With PBEsol on rescaled r²SCAN geometries, we obtain for an interstitial B atom (B_i) in cubic NbC (niobium carbide) in Fm-3m, #225 (energetically preferred site, surrounded by 3 C and 1 Nb, B chemical potential from rhombohedral α-B) (remark: not checked against measurements; the defect's cell may have distorted, which slightly raises its energy) a dissolution energy neglecting zero-point vibrations of 3.13 eV.
With PBEsol on r²SCAN geometries, we obtain for an extra P atom in amorphous Zr41Si11N48 (relaxed from the largest voids, mean over sites) (remark: not checked against measurements; a learned potential made the glass) a dissolution energy relative to bulk P of -0.43 eV.
Calculations on one additional Co atom in an H-free amorphous SiOC network with 9% C (charge state +2, EF at midgap, averaged over the lowest-energy site of each cell) with PBEsol on r²SCAN geometries (remark: not checked against measurements; the glass is a bond-switching model) yield a dissolution energy relative to bulk Co of 4.78 eV and a solution energy relative to a free Co atom of -1.04 eV.
Calculations on F bound to the B vacancy in hexagonal HfB2 (hafnium diboride) in P6/mmm, #191 (F coordination: 3 Hf + 4 B, vacancy E_f included, F ref.: HF with H2 evolved, B ref.: pure element) with RPBE on rescaled r²SCAN geometries (remark: not checked against measurements) yield a dissolution energy neglecting zero-point vibrations of 5.91 eV and a ZPE-corrected solution energy (ZPE from r2SCAN) of 5.89 eV.
With r2SCAN, we obtain for an interstitial Ta in fluorinated silica glass (SiOF) containing 7% F (charge state +2, EF at midgap, averaged over the lowest-energy site of each cell) (remark: not checked against measurements; the glass is a bond-switching model) a dissolution energy relative to bulk Ta of 5.34 eV and a solution energy relative to a free Ta atom of -2.58 eV.
Calculations on Pt on the Ti site (Pt_Ti) in tetragonal Ti2CN in I41/amd, #141 (atomically ordered alloy) with r2SCAN (remark: not checked against measurements) yield a Pt impurity formation energy, referenced to bulk Pt and bulk Ti of 6.68 eV.
With DD-PBE0 on r²SCAN geometries, we obtain for interstitially incorporated Ir in amorphous Zn2SiO4 (charge state +2, EF at midgap, averaged over the lowest-energy site of each cell) (remark: not checked against measurements; a learned potential made the glass) a solution energy relative to a free Ir atom of -5.12 eV.
Calculations on interstitially incorporated Be in amorphous MoN (largest-void insertion with ionic relaxation, mean of the per-site values) with r2SCAN (remark: not checked against measurements; a learned potential made the glass; an estimate, as the glass settled further at some sites) yield a dissolution energy relative to bulk Be of -0.66 eV.
Calculations on vanadium on the Au site in cubic AuAl2 (purple plague) in Fm-3m, #225 (rich limits from the elemental reference phases or the onset of spontaneous vacancy formation, neglecting secondary compound phases) with RPBE on r²SCAN geometries (remark: not checked against measurements) yield a solution energy of V under Au-rich conditions, relative to bulk V of 3.12 eV and a solution energy of V under Al-rich conditions, relative to bulk V of 1.86 eV.
With r2SCAN, we obtain for interstitial S in RuO2 in P42/mnm (most stable site, S next to 3 O, host Ru displaced off the lattice sites, S taken from H2S with release of H2) (remark: not checked against measurements; run without spin, though r2SCAN would give the crystal moments) a dissolution energy neglecting zero-point vibrations of 3.64 eV and a ZPE-corrected solution energy of 3.63 eV.
With RPBE on r²SCAN geometries, we obtain for substitutional Pd (Pd_Nb) in cubic Nb (niobium) in Im-3m, #229 (remark: not checked against measurements) a dissolution energy of Pd, referenced to bulk Pd of -0.81 eV.
Calculations on P bound to the O vacancy in tetragonal IrO2 (iridium oxide) in P42/mnm, #136 (P coordination: 3 Ir + 1 O, incl. E_f of the O vacancy, μ_P from P2(g), μ_O from elemental O) with RPBE on rescaled r²SCAN geometries (remark: not checked against measurements) yield a dissolution energy neglecting zero-point vibrations of 1.49 eV and a ZPE-corrected solution energy (ZPE from r2SCAN) of 1.56 eV.
Calculations on Pd on Ir's site in IrSi in Pnma with RPBE on r²SCAN geometries (remark: not checked against measurements) yield a Pd impurity formation energy, referenced to bulk Pd and bulk Ir of -0.07 eV.
With RPBE on r²SCAN geometries, we obtain for Cd on the Al site (Cd_Al) in tetragonal AlTiN2 in I41/amd, #141 (atomically ordered alloy) (remark: not checked against measurements) a Cd impurity formation energy, referenced to bulk Cd and bulk Al of 4.58 eV.
Calculations on Ca on the Ru site (Ca_Ru) in cubic RuSi (ruthenium monosilicide) in Pm-3m, #221 with RPBE on r²SCAN geometries (remark: not checked against measurements; may not be converged with the cell's size) yield a Ca impurity formation energy, referenced to bulk Ca and bulk Ru of 4.05 eV.
Calculations on Pd on Ta's site in Ta in Im-3m with optB86b-vdW on r²SCAN geometries (remark: not checked against measurements) yield a dissolution energy of Pd, referenced to bulk Pd of -0.72 eV.
With RPBE on r²SCAN geometries, we obtain for Ge on P's site in MoP in P-6m2 (rich limits set by the pure elements or spontaneous vacancies, ignoring other compounds) (remark: not checked against measurements) a solution energy of Ge under Mo-rich conditions, relative to bulk Ge of -0.02 eV and a solution energy of Ge under P-rich conditions, relative to bulk Ge of 1.23 eV.
With r2SCAN, we obtain for S trapped at a vacancy of Co in CoSi in P213 (S next to 3 Co and 5 Si, including the vacancy's formation, S taken from S2 gas, removed Co referred to the pure element) (remark: not checked against measurements) a dissolution energy neglecting zero-point vibrations of 4.50 eV and a ZPE-corrected solution energy of 4.53 eV.
With optB86b-vdW on r²SCAN geometries, we obtain for Na on the Mo site (Na_Mo) in hexagonal MoC (molybdenum monocarbide) in P-6m2, #187 (remark: not checked against measurements) a Na impurity formation energy, referenced to bulk Na and bulk Mo of 5.81 eV.
Calculations on one iodine atom captured by a single vacancy in cubic Mo (molybdenum) in Im-3m, #229 (iodine uptake from gaseous I2 at a site bordered by 14 Mo, counting the cost of creating the vacancy) with RPBE on rescaled r²SCAN geometries (remark: not checked against measurements) yield a dissolution energy neglecting zero-point vibrations of 3.66 eV and a ZPE-corrected solution energy (ZPE from r2SCAN) of 3.68 eV.
With PBE0-D3(BJ) on r²SCAN+rVV10 geometries, we obtain for one triplet O2 molecule in a-Ta2O5 (most stable location in one simulation box, center-to-nearest-atom distance in undisturbed glass: 2.5 Å, shortest O···O contact: 2.65 Å) (remark: not checked against measurements; a learned potential made the glass; the search can miss sites where the gas takes an electron or reacts) a solution energy E_sol (gas-phase reference, negative = bound) of -0.06 eV.
Calculations on an extra Zn atom in hydrogenated amorphous silicon, with 10% H (charge +2, Fermi level at mid-gap, mean over cells' lowest sites) with r²SCAN+rVV10 on r²SCAN geometries (remark: not checked against measurements; a learned potential made the glass; charge or spin leaves the guest in some cells; the glass settled further in some cells) yield a dissolution energy relative to bulk Zn of 0.82 eV and a solution energy relative to a free Zn atom of -0.87 eV.
Calculations on an extra Ir atom in amorphous MgSiO3 (charge +2, Fermi level at mid-gap, mean over cells' lowest sites) with r2SCAN (remark: not checked against measurements; a learned potential made the glass) yield a dissolution energy relative to bulk Ir of 5.22 eV and a solution energy relative to a free Ir atom of -1.89 eV.
Calculations on an interstitial Rh impurity in a-Si:H with hydrogen concentration of 10 at.% (charge state -1, EF at midgap, averaged over the lowest-energy site of each cell) with DD-PBE0 on r²SCAN geometries (remark: not checked against measurements; a learned potential made the glass; the glass settled further in some cells) yield a solution energy relative to a free Rh atom of -6.77 eV.